First-principles data

crystal	method	remark	σ of the occupied KS defect level over sites, charge 0 [eV]
an O vacancy in amorphous Ga-Zn oxide (Ga:Zn = 1:1)	r2SCAN	a learned potential made the glass; probably too shallow; leaves out levels buried in the valence band	0.28
V_O in a-In-Ga-Zn-O (In:Ga:Zn = 2:1:1)	HSE06	a learned potential made the glass; probably too shallow; leaves out levels buried in the valence band; some of its traps are shallow in r2SCAN, and may ionise in a larger cell	0.35